InGaZnO4 in a low-density amorphous state at 5.53 g/cm³, O atom (bonded to 1 In, 1 Ga and 1 Zn at 1.83 to 2.12 Å), defect-free, quenched sample 8; HSE06 on r²SCAN geometries (remark: such values missed their lab check; a learned potential made the glass); oxygen-17 quadrupolar coupling C_Q: 5.91 MHz